Computed values

ordered Ge0.5Si0.5O2 (space group No. 150), -2.4% (0001) biaxial strain
functional: PBE
harmonic mean of the directional hole effective masses: 2.165 m_e
strain energy: 4.951 meV/atom
⟨σ_∥⟩ (tension positive): -1.804 GPa